First-principles data

Within PBEsol on r2SCAN+rVV10 geometries, a freestanding GaN thin film with (0001) orientation and 7 cation layers derived from the wurtzite structure (P63mc) (2×2 lateral cell, 3 adsorbed OH⁻ on the positive polar face and 3 H⁺ on the negative one, 1 Sc on Ga sites per 35 Å² in the first cation layer of the negative face) (remark: the same calculation in r2SCAN+rVV10 missed its lab check) is found to have a segregation energy from the film's middle (negative if favorable) of 0.062 eV per Sc.